Task: estimate the r2SCAN result for Sc2Fe3Al(11-21) surface (P6_3/mmc).
Answer: specific surface energy 1.98 J m-2

Q: What does r2SCAN give for Hf4Zr2Ti2N9 (Immm)?
A: The magnetic moment per atom is 0.00 μ_B/atom.

Q: What does r2SCAN+rVV10 give for Bi2ScO4I (P4/mmm)?
A: The shear modulus is 44 GPa and the Young modulus is 111 GPa.

Task: estimate the r2SCAN result for Zr4SnTa2O14 (C2/c).
Answer: K0 155 GPa